{"compound": "InMe3 adsorbed on bare tetragonal SrTiO3(001), SrO-ended", "system": "associative (non-dissociative) adsorption at 0.83 nm⁻²", "method": "r2SCAN+rVV10", "remark": "the real surface's reconstruction is left out", "substrate deformation energy E_def,sub [eV]": 0.20, "adsorbate contribution to the deformation energy [eV]": 0.33, "interaction energy of the strained adsorbate and surface in the distortion/interaction analysis [eV]": -2.74, "nonlocal dispersion component of E_ads [eV]": -0.41}
{"compound": "a single Zr adatom on Ir(111)", "method": "r2SCAN+rVV10", "remark": "this method missed its lab check on metal adatoms", "E_ad, free-atom reference (negative for exothermic adsorption) [eV]": -7.747}
{"compound": "Be-doped antipolar orthorhombic Pbca HfO2 with 3.12% Be on the cation sites and 1.56% charge-compensating O vacancies on the O sites", "system": "epitaxial constraint: polar phase (001), biaxial strain +2%, orientation of lowest energy for this phase, 1 SQS, Hf31BeO63", "method": "r2SCAN+rVV10", "average volume per cation [Å³]": 33.67, "mean biaxial stress (tension positive) [GPa]": 8.8}
{"compound": "gallium zinc oxide (amorphous, 1 Ga per 2 Zn)", "system": "Zn atom (bonded to 4 O; 2.90 Å from the defect) at interstitial H (charge -1; as a hydroxyl; nearest metals Zn at 2.4 Å, Zn at 2.4 Å, Ga at 2.5 Å, Zn at 2.9 Å and Zn at 3.1 Å)", "method": "r²SCAN", "remark": "not checked against measurements; a learned potential made the glass; metals trap two of the electrons, and in HSE06 such forms are almost never as stable as charge +1; includes a lasting rearrangement of the glass; without the cell's charged background, about 0.2 eV higher per unit of positive charge; with the core hole its sign may differ", "initial-state Zn 1s core-level binding energy shift relative to the Zn average in the defect-free film [eV]": -0.10, "Zn 1s binding energy shift in the initial-state approximation, relative to the same atom without the defect [eV]": 0.32}